DFT results

Calculations on the recoil ejection of Cl from the surface of reconstructed a-Si₃N₄ surface with NH₂ and NH groups, further modified with 0.9 HCl per nm² (kick along the outward normal to the Cl atom, which has 1 Cl-Si bond to the surface and lies 0.42 Å below the highest atom, 1.16 nm² cell at 0 K, one trajectory after a recoil of 6.127 eV) with r2SCAN molecular dynamics (remark: the fragment may still share charge with the slab where its flight was stopped; a learned potential made the glass) yield a vertical rise Δz of Cl at 10.3 fs of 0.57 Å, a vertical rise Δz of Cl at 19.3 fs of 1.02 Å, a vertical rise Δz of Cl at 31.3 fs of 1.54 Å, a vertical rise Δz of Cl at 44.8 fs of 2.04 Å and a vertical rise Δz of Cl at 59.8 fs of 2.54 Å.
With r2SCAN molecular dynamics, we obtain for the recoil ejection of Cl from the surface of (111)-oriented aluminum with 7.3 × 10¹⁴ chlorine atoms/cm² added to its bare surface (kick along the outward normal to the Cl atom, which has 1 Cl-Al bond to the surface and is outermost, 0.83 nm² cell at 0 K, one trajectory after a recoil of 6.661 eV) a vertical rise Δz of Cl at 9.02 fs of 0.52 Å, a vertical rise Δz of Cl at 19.54 fs of 1.06 Å, a vertical rise Δz of Cl at 32.09 fs of 1.59 Å, a vertical rise Δz of Cl at 44.57 fs of 2.03 Å, a vertical rise Δz of Cl at 62.09 fs of 2.56 Å and a vertical rise Δz of Cl at 78.56 fs of 3.01 Å.